DFT results

Crystal & System & Method & Remark & Result \\
\hline
SiH$_3$Br on (131)-oriented C54 TiSi$_2$ with a mixed Si/Ti terminating layer (crystal axes chosen so that a < b < c) & - & RPBE//rev-vdW-DF2 & the same calculation in rev-vdW-DF2 missed its lab check; some starts fell apart, so it may be short-lived & surface binding energy of the adsorbate, E$_b$ (negative if bound) -0.77 eV; formation energy referenced to gas-phase SiH$_4$, HBr and H$_2$ -1.45 eV \\
atomic I adsorbed on Co/Si-terminated CoSi(100) precovered with 1.9 (EtCp) per nm² & 1.56 nm² cell & rev-vdW-DF2 & this method missed its lab check on clean surfaces & surface binding energy of the adsorbate, E$_b$ (negative if bound) -2.82 eV \\
Ni(CH$_2$CHCH$_2$)$_2$ on the Ni/Si-terminated (111) surface of NiSi at an initial CH$_3$ coverage of 5.2 nm⁻² & 1.16 nm² cell & r2SCAN+rVV10//rev-vdW-DF2 & the same calculation in rev-vdW-DF2 missed its lab check on clean surfaces & surface binding energy of the adsorbate, E$_b$ (negative if bound) -0.55 eV \\
HCOOH adsorbed on the Mo(321) surface with 1.8 preadsorbed acetylacetonate ligands per nm² & 1.67 nm² cell, acac: acetylacetonate & r2SCAN+rVV10//rev-vdW-DF2 & the same calculation in rev-vdW-DF2 missed its lab check on clean surfaces; the layer has a lower arrangement that the search missed & surface binding energy of the adsorbate, E$_b$ (negative if bound) -2.07 eV \\
atomic I on Ir(111) pre-covered by 1,1,1,5,5,5-hexafluoropentane-2,4-dionate at 1.9 per nm² & 1.61 nm² cell, hfac: hexafluoroacetylacetonate & rev-vdW-DF2 & this method missed its lab check on clean surfaces & surface binding energy of the adsorbate, E$_b$ (negative if bound) -3.03 eV \\
H$_2$O$_2$ on EtCp-precovered Rh(111) (1.9 EtCp/nm²) & 1.57 nm² cell & rev-vdW-DF2 & this method missed its lab check on clean surfaces & surface binding energy of the adsorbate, E$_b$ (negative if bound) -0.66 eV \\
adsorption of BCl$_3$ on InP(100)-(2×2) with P–P dimers, each bonded to one H & coverage 0.72 per nm², intact & RPBE-D3//r2SCAN+rVV10 & not checked against measurements & adsorption energy, negative when adsorption is favourable -1.04 eV \\
Ru(EtCp)2 adsorbed on Al-terminated RuAl(100) precovered with 22.3 Ru per nm² & 1.61 nm² cell & RPBE//rev-vdW-DF2 & the same calculation in rev-vdW-DF2 missed its lab check on clean surfaces; an adsorbate's ring lies on the surface, and has nearly left its metal; it may split as it lands; the search may have missed a lower arrangement of the layer & surface binding energy of the adsorbate, E$_b$ (negative if bound) -2.03 eV \\
SiH3CH3 adsorbed on Si-terminated CoSi2(111) precovered with 3.4 (EtCp) per nm² & 1.49 nm² cell & RPBE//rev-vdW-DF2 & the same calculation in rev-vdW-DF2 missed its lab check on clean surfaces; the layer has a lower arrangement that the search missed & surface binding energy of the adsorbate, E$_b$ (negative if bound) 0.18 eV \\
NH$_2$/c(2×2)-Cl/Cu(100), θ(Cl) = 0.5 ML in fourfold hollow sites & coverage 0.99 per nm², intact & r2SCAN+rVV10 & not checked against measurements; a bond of the surface opens & adsorption energy, negative when adsorption is favourable -1.12 eV \\
MoO2Cl2 adsorbed on GaN(0001), with H on three in four of the top Ga atoms & coverage 0.95 per nm², intact & RPBE-D3//r2SCAN+rVV10 & not checked against measurements; the slab has an unscreened polarization field; at best metastable, as a reacted form is lower in r2SCAN+rVV10; a bond of the surface opens & adsorption energy, negative when adsorption is favourable -1.45 eV \\
Al/Ni-terminated NiAl(110) precovered with 3.0 (EtCp) per nm², with Al(CH$_3$)$_2$Cl adsorbed & 1.64 nm² cell & RPBE//rev-vdW-DF2 & the same calculation in rev-vdW-DF2 missed its lab check on clean surfaces; it may split as it lands & surface binding energy of the adsorbate, E$_b$ (negative if bound) 0.30 eV \\
SiH$_3$N(CH$_3$)$_2$ adsorbed on Br-precovered (6.5 nm⁻²) Si-terminated NbSi$_2$(10-12) & 1.53 nm² cell & rev-vdW-DF2 & this method missed its lab check on clean surfaces; the surface itself rearranges & surface binding energy of the adsorbate, E$_b$ (negative if bound) -0.41 eV \\
AlCl₃ adsorbate on the Al-terminated θ-CuAl₂(001) surface carrying 2.2 hfac nm⁻² & 1.83 nm² cell, hfac: hexafluoroacetylacetonate & rev-vdW-DF2 & this method missed its lab check on clean surfaces; the layer rearranges into a lower form than its reference; the search may have missed a lower arrangement of the layer & surface binding energy of the adsorbate, E$_b$ (negative if bound) -1.18 eV \\
ring adsorbate cyclo[CH$_2$CH$_2$CH$_2$CH$_2$CH$_2$CH$_2$] on MoSi$_2$(110), tetragonal, Mo/Si-terminated & - & rev-vdW-DF2 & this method missed its lab check & surface binding energy of the adsorbate, E$_b$ (negative if bound) -0.67 eV; formation energy ΔE$_f$ with respect to gaseous CH$_4$ and H$_2$ 3.15 eV \\
SiH$_2$Cl$_2$ on the monoclinic ZrO$_2$(-111) facet, hydroxylated with 2.3 terminal and 2.3 bridging OH per nm² and carrying 2.3 H$_2$O per nm² & coverage 0.75 per nm², intact & RPBE-D3//r2SCAN+rVV10 & not checked against measurements; partly dissociated, with a bond stretched by over 18%; at best metastable, as a reacted form is lower in r2SCAN+rVV10; a bond of the surface opens & adsorption energy, negative when adsorption is favourable -1.04 eV \\
AlI$_3$ adsorbed on F-precovered (15.0 nm⁻²) Al-terminated Al$_3$Ti(110) & 1.4 nm² cell & RPBE//rev-vdW-DF2 & the same calculation in rev-vdW-DF2 missed its lab check on clean surfaces; the surface itself rearranges; it may split as it lands; the layer has a lower arrangement that the search missed; may include a further rebuilding of the surface & surface binding energy of the adsorbate, E$_b$ (negative if bound) -0.56 eV \\
Al(acac)(CH3)2 adsorbed on Al/Cu-terminated η2-CuAl(001) (axes b < c < a) & acac: acetylacetonate & optB88-vdW//rev-vdW-DF2 & the same calculation in rev-vdW-DF2 missed its lab check & surface binding energy of the adsorbate, E$_b$ (negative if bound) -2.42 eV; formation energy (reference phases: Al(s), CH$_4$(g), H$_2$O(g), H$_2$(g)) 1.88 eV \\
NiCp(NO) adsorbed on Si-terminated NiSi2(111) precovered with 7.8 Cl per nm² & 1.15 nm² cell & rev-vdW-DF2 & this method missed its lab check on clean surfaces; an adsorbed state may be short-lived & surface binding energy of the adsorbate, E$_b$ (negative if bound) -0.32 eV \\
RuO$_4$ on Si(100)(2×1) with a single NH$_2$ and a single H on each dimer, the NH$_2$ groups aligned on one side of the row & coverage 0.85 per nm², intact & rev-vdW-DF2//r2SCAN+rVV10 & not checked against measurements; the gap nearly closes, so it's sensitive to the cell and method; at best metastable, as a reacted form is lower in r2SCAN+rVV10; a bond of the surface opens & adsorption energy, negative when adsorption is favourable -2.56 eV \\
OH adsorbed on hydroxylated α-Al2O3(0001), with 5.1 terminal OH and 5.1 bridging OH per nm² & coverage 0.73 per nm², intact & RPBE-D3//r2SCAN+rVV10 & not checked against measurements; the gap nearly closes, so it's sensitive to the cell and method; at best metastable, as a reacted form is lower in r2SCAN+rVV10; a bond of the surface opens & adsorption energy, negative when adsorption is favourable -1.31 eV \\
HCOOH adsorbed on bare Pt(111) & coverage 0.94 per nm², intact & rev-vdW-DF2 & the same calculation in r2SCAN+rVV10 missed its lab check & adsorption energy, negative when adsorption is favourable -0.59 eV \\
SiH$_2$Cl$_2$ on fluorinated MgO(111) with bridging F at a surface density of 13.1 nm⁻² & coverage 1.09 per nm², intact & RPBE-D3//r2SCAN+rVV10 & not checked against measurements & adsorption energy, negative when adsorption is favourable -0.34 eV \\
Ru(CO)$_4$ on CO-precovered Ru(0001) (3.9 CO/nm²) & 1.02 nm² cell & optB88-vdW//rev-vdW-DF2 & the same calculation in rev-vdW-DF2 missed its lab check on clean surfaces; a ligand is bound by another atom than usual; an adsorbed state may be short-lived & surface binding energy of the adsorbate, E$_b$ (negative if bound) -3.85 eV \\